DFT (r2SCAN) gives interstitial Li (Liᵢ) diffusion in tantalum metal (Ta) (space group P4₂/mnm, #136) (remark: this method missed its lab check) an energy of the highest saddle above the substitutional guest of 2.18 eV. RPBE on r2SCAN geometries gives interstitial Cr (Crᵢ) diffusion in hafnium metal (Hf) (space group P6₃/mmc, #194) (remark: the same calculation in r2SCAN missed its lab check) an energy of the highest saddle above the substitutional guest of 1.80 eV.